Simulation summary

With r2SCAN-D4//ωB97X-D3(BJ), we obtain for the gas-phase dissociation SiMe2(NHtBu) → SiMe(NHtBu) + CH3 (remark: not checked against measurements) a D_0 of 2.09 eV. With PBEsol, we obtain for C at the Ru(0001)/N-terminated WC-type TaN(0001) coincidence interface (one solute atom per 1.01 nm², matched at 16:13 surface cells, rotated by 13.9°, TaN strained by 2.2% and 2.2%) (remark: not checked against measurements; an idealized interface, with no sites tried inside the TaN) an E_seg at the most stable segregation site, relative to an interstitial site in bulk Ru (negative if bound) of -0.60 eV. Calculations on diamond-structure Si (Fd-3m) in which B replaces 0.781% of the atoms (N_B = 3.9×10²⁰ cm⁻³) (periodic array of neutral dopants, at the undoped r2SCAN lattice, no spin-orbit coupling) with HSE06 on r2SCAN geometries (remark: this method missed its lab check) yield a hole optical mass of 0.350 mₑ and an ωp (unscreened) of 1.24 eV. With r2SCAN+rVV10//rev-vdW-DF2, we obtain for the reaction Mo(CH2CHCH2)Cp(CO)* → MoCp(CO)* + CH2CHCH2* on Mo(321) (remark: the same calculation in rev-vdW-DF2 missed its lab check) an Ea from the adsorbed reactant of 0.54 eV. With HSE06 ΔSCF on r2SCAN+rVV10 geometries, we obtain for a surface In atom (bonded to 4 O, and to N of the adsorbate; 1.0 Å below the adsorbate-free surface's top heavy atom) beside intact adsorbed In(NMe2)3 on bare a-InGaZnO4 (coverage 0.86 per nm²) (remark: its lab check passed, but had no case like this; one small patch, and a learned potential made the glass; its calibration, in a metal, may not carry over) an In 3d5/2 binding energy (referenced to the vacuum level of the adsorbate-free surface, calibrated to one measured line) of 450.32 eV. Calculations on the gas-phase dissociative ionization e⁻ + Zr(iPr)Cl3 → ZrCl3⁺ + iPr + 2 e⁻ with r2SCAN-D4//ωB97X-D3(BJ) (remark: not checked against measurements) yield a thermochemical threshold at 0 K of 10.26 eV. Calculations on thermal ALD of WSi2 on Si-terminated tetragonal WSi2(112) from WBr5, then SiH3CH3 (doses: 10 Pa for 2 s then 100 Pa for 10 s, with 5 s purges) with a mean-field microkinetic model on optB88-vdW//rev-vdW-DF2 (worse than guessing on published processes) (remark: this model missed its lab check; growth from the precursor alone may be false; some by-products' volatility is assumed; saturation is unsure, as dense layers rebuild the surface; no growth of WSi2, with solid C favoured; that may be false, as this functional puts deposition too far uphill; the outcome rests on a by-product's vapour pressure, which is very unsure) yield a net Si atom uptake per ALD cycle at 200 °C of 0.00 atoms/nm² and a net W atom uptake per ALD cycle at 200 °C of 0.00 atoms/nm². With r2SCAN + Landauer transport, we obtain for N at the Σ3 (111)[1-10] symmetric tilt grain boundary (coherent twin) in fcc Rh (interstitial, 5.33 solute atoms per nm²) (remark: this method missed its lab check on pure metals' clean boundaries; the solute hardly binds there; the solute's site lies off the boundary plane; may not be converged) a segregation-induced change in GB specific resistance of 0.233 fΩ m², an area-specific resistance of 0.307 fΩ m², a 1 − T̄ (T̄ = mean electron transmission probability) of 40.5 % and a Landauer conductance divided by cross-sectional area of 1.320 ×10¹⁵ S/m². With PBE0-D3(BJ)//ωB97X-D3(BJ), we obtain for the gas-phase dissociation InF3(thf) → InF2(thf) + F (thf: tetrahydrofuran) (remark: not checked against measurements) a D_0 of 4.57 eV. Calculations on N at an interstitial site (N_i) in monoclinic HfO2 in #14 (charge +2, C1 symmetry, local vibrational mode: the 2nd highest of 2, an asymmetric O-N-O stretch) with HSE06 at r2SCAN's lattice (remark: its lab check passed, but had no case like this) yield a harmonic frequency of 1031 cm⁻¹. Calculations on cubic zinc-blende AlN with 8.33% of the cations substituted by Mg and 8.33% by Zr (stress-free, one quasi-random Al40Mg4Zr4N48 cell) with LDA (remark: the same calculation in HSE06 missed its lab check) yield a calculated band-gap energy (counting any defect levels) of 2.1 eV. With RPBE + harmonic transition-state theory on rescaled r2SCAN geometries and vibrations, we obtain for interstitial H diffusion in Ti2N in #136 (no tunneling, in the fastest direction, along [001], under 1 bar of H2, as if the solution stayed dilute and no compound formed) (remark: not checked against measurements; rough, as the barrier is comparable to kT; beyond the dilute limit, so only a formal value) a log₁₀[Φ/(atoms m⁻¹ s⁻¹)] at 100 °C of 21.8 and a log₁₀[Φ/(atoms m⁻¹ s⁻¹)] at 400 °C of 20.6. Calculations on wurtzite AlN co-doped with Mg (16.7% of cation sites) and Hf (16.7% of cation sites) ((0001) film at +1% biaxial strain, one quasi-random Al32Mg8Hf8N48 cell) with PBEsol (remark: the same calculation in r2SCAN+rVV10 missed its lab check) yield a high-frequency relative permittivity ε∞ perpendicular to c of 5.22 and a high-frequency dielectric constant parallel to the c axis of 5.55. With r2SCAN-D4//ωB97X-D3(BJ), we obtain for the gas-phase dissociative electron attachment e⁻ + CHF2Br → CF2Br⁻ + H (remark: not checked against measurements) a thermochemical threshold at 0 K of 1.90 eV. With LDA, we obtain for antipolar orthorhombic HfO2 (Pbca) with 3.12% of the cations replaced by V and 1.56% of the anions by N (stress-free, one quasi-random Hf31VO63N cell) (remark: not checked against measurements) a shortest edge length of the pseudo-cubic unit cell of 4.938 Å, a length of the middle pseudocubic axis of 4.993 Å and a longest pseudocubic lattice parameter of 5.169 Å. With transition-state theory on r2SCAN+rVV10 (no better than guessing on published processes), we obtain for the initial uptake of (cyclopentadienyl)tris(dimethylamido)hafnium after the inhibitor butyl(dimethylamino)dimethylsilane (100 Pa; a layer with a one-molecule gap in each cell wherever it stays) on clean Cu(111) vs. amorphous SiO2 with 4.1 OH/nm² (precursor at 10 Pa) (remark: this method missed its lab check on sticking probabilities; first steps on ideal surfaces, not a film's selectivity; one patch of a glass that a learned potential made; the slab has a lower form; this approach missed its lab check on selectivity; uptake on Cu(111) is rough; uptake on SiO2 may be too high) a base-10 logarithm of the uptake rate on Cu(111) relative to SiO2 at 150 °C of 0.0, a base-10 logarithm of the uptake rate on Cu(111) relative to SiO2 at 250 °C of -0.1 and a base-10 logarithm of the uptake rate on Cu(111) relative to SiO2 at 350 °C of -0.1. Calculations on a surface Mg atom (bonded to 5 O, and to O of the adsorbate; level with the adsorbate-free surface's top heavy atom; one of 3 alike) beside intact adsorbed W(CO)6 on MgO(100) (clean surface) (coverage 0.71 per nm²) with r2SCAN on r2SCAN+rVV10 geometries yield a ground-state q_Bader(Mg) of 1.69 e, a Q_Bader of Mg (final state, incl. core-hole charge) of 2.29 e and a spread of the Mg 2p3/2 initial-state shifts across like atoms (highest minus lowest) of 0.06 eV. With HISS, we obtain for self-trapped holes (a peroxide at charge +2) in amorphous In-Ga-Zn oxide (In:Ga:Zn = 10:1:1) (on atoms within a few Å of an O site at the top of the valence band, originally bonded to Ga at 1.89 Å, In at 2.10 Å, In at 2.25 Å, In at 2.38 Å) (remark: a learned potential made the glass; not checked against measurements, and a related check on crystals missed; one site in one model; includes a lasting rearrangement of the glass) a (2+/0) level's depth below the conduction band minimum of 1.70 eV and a (2+/0) level relative to the valence band maximum of 1.34 eV. With B2GP-PLYP-D3(BJ)//ωB97X-D3(BJ), we obtain for gas-phase dissociative attachment (e + InCl2(NiPr2) → NiPr2⁻ + InCl2) (remark: not checked against measurements) a thermochemical threshold at 0 K of 1.77 eV. With r2SCAN+rVV10, we obtain for the reaction Si-O + H2 → Si-H + H-O of one molecule with one Si-O bond in porous low-k organosilicate glass (SiCOH) with two methyl groups per three Si atoms (simulated as Si27C18O45H54) (at one 1.61 Å bond picked as typical, with the attacked Si bonded to 4 O, and the leaving O to 2 Si at an angle of 143° to the bond) (remark: barely checked against measurements; the glass is a bond-switching model; probably about 0.2 eV too low, to judge by coupled cluster on molecules) a transition state energy ETS (referenced to the free gas and pristine glass) of 2.69 eV and a barrier height from the molecule's lowest-energy configuration adjacent to the bond of 2.76 eV. Calculations on the loss of one H atom from adsorbed Ti(C6H6)(NH3) to the N/Ti-terminated TiN(100) surface, leaving Ti(C6H6)(NH2)* and H* with r2SCAN+rVV10//rev-vdW-DF2 (remark: this method puts whole depositions too far uphill) yield a reaction energy with each species adsorbed separately of -0.75 eV. Calculations on a surface Cu atom (bonded to 9 Cu, and to C of the adsorbate; 0.1 Å above the adsorbate-free surface's top heavy atom) beside intact adsorbed hexafluoroacetylacetone (enol) on clean Cu(111) surface (coverage 1.14 per nm²) with r2SCAN on r2SCAN+rVV10 geometries yield a ground-state q_Bader(Cu) of 0.10 e and a Q_Bader of Cu (final state, incl. core-hole charge) of 0.59 e. Calculations on the CHF3/NiAl(110) adsorption system with a bare substrate (coverage 1.08 per nm², intact) with vdW-DF2 (remark: the same calculation in r2SCAN+rVV10 missed its lab check) yield an adsorption energy E_ads (negative = exothermic) of -0.18 eV. With ωB97M-V//ωB97X-D3(BJ), we obtain for the gas-phase dissociation BMe(OMe)⁻ → B(OMe) + CH3⁻ (remark: not checked against measurements) a dissociation energy at 0 K of 2.43 eV. With rev-vdW-DF2, we obtain for S/CoSi2(111) (Si-terminated surface) (2.0 S atoms/nm², most stable site) (remark: this method missed its lab check on pure metals; the thin clean slab is slightly more stable with its upper planes slid) an energy of adsorption per S atom from H2S gas with release of H2 gas (negative for an exothermic process) of -1.14 eV. Calculations on the reaction of [AuBr2(H2O)2]⁺ with Br⁻ in water to give dissolved [AuBr3(H2O)] and H2O with ωB97M-V/C-PCM//B3LYP-D4 with no outer waters (remark: the same calculation in ωB97M-V/SMD missed its lab check) yield a log K for binding at 25 °C of 19.5. With rev-vdW-DF2, we obtain for HCO/NbSi2(10-12) (Si-terminated) a q_Bader(ads) of -1.81 e, a ΔΦ upon adsorption (1 adsorbate per 1.53 nm²) of -0.09 eV and a highest-frequency harmonic mode of the adsorbate of 2999 cm⁻¹. With scalar-relativistic ωB97M-V, we obtain for a neutral Ni atom interacting with a neutral Re atom in vacuum (lowest electronic state found, relative to the separate atoms) (remark: not checked against measurements; lacks spin-orbit coupling, which matters here) a pair interaction energy at an interatomic distance of 1.6 Å of 6.188 eV, a pair interaction energy at an interatomic distance of 1.8 Å of 1.348 eV and a pair interaction energy at an interatomic distance of 2 Å of -0.317 eV. With harmonic transition-state theory on RPBE//rev-vdW-DF2, we obtain for the bond scission of adsorbed CH2NH2 that gives CH2NH* and H* on nickel (111) a log10 of the forward rate coefficient in s⁻¹ at 200 °C of 2.6, a log10 of the forward rate coefficient in s⁻¹ at 300 °C of 4.5, a log10 of the forward rate coefficient in s⁻¹ at 400 °C of 5.9 and a lg(k_rev/s⁻¹) at 300 °C, site-normalised, unit coverages of 5.3. Calculations on one impact of a neutral 25 eV F atom on clean Ru(0001) surface (incident along the normal, aimed at a point 0.1 Å from the highest Ru atom, on a line that passes 0.10 Å from Ru at the top and 1.48 Å from Ru 2.0 Å below the top, slab at 0 K, at the moment of the greatest force on the projectile) with r2SCAN+rVV10 on r2SCAN geometries (remark: not checked against measurements; one trajectory, not a mean) yield a potential energy relative to the slab at rest and the projectile at infinity of 20.75 eV. With r2SCAN, we obtain for a Ga atom (bonded to 4 O; 3.90 Å from the defect) at interstitial H (charge +1; as a hydroxyl; nearest metals Zn at 2.5 Å, Zn at 2.5 Å, In at 2.7 Å, Zn at 2.7 Å and In at 3.0 Å) in amorphous mixed oxide of indium, gallium and zinc in the atomic proportions 2:1:3 (remark: not checked against measurements; a learned potential made the glass; without the cell's charged background, about 0.2 eV higher per unit of positive charge; with the core hole its sign may differ) an initial-state Ga 1s core-level binding energy shift relative to the Ga average in the defect-free film of 0.09 eV and a Ga 1s binding energy shift in the initial-state approximation, relative to the same atom without the defect of 0.00 eV. With ωB97X-D3(BJ), we obtain for the gas-phase reaction of Nb((CH3)3CN)(N(CH3)2)3 with NH3 to form the addition product Nb((CH3)3CNH)(N(CH3)2)3(NH2) a Hirshfeld charge q_Nb in reactant 1 of 0.78 e, a d(H–N) of the reacting bond in the second reactant of 1.01 Å and a BO_Mayer(H–N) of the reacting bond in reactant 2 of 1.00.